Computed values

[r2SCAN+U+rVV10] VKHCl2 in Cmcm: calculated bandgap = 3.20 eV
[r2SCAN meta-GGA] Pb2Ag3K2O6 in P-31m: calculated bandgap = 0.00 eV